DFT results

We ran r2SCAN on ordered TiIn₀.₂Al₀.₈ (P4/mmm, no. 123) and found that its B0 is 118 GPa.

We ran r2SCAN on Mg₆Bi₂AsN (Fm3̄m, no. 225) and found that its B0 is 62 GPa.

When Ti₂Si (P6̄2m, no. 189) is calculated with r2SCAN, the B0 is 147 GPa.

When spinel MgSc₂Se₄ (Fd3̄m, no. 227) is calculated with r2SCAN, the B0 is 63 GPa.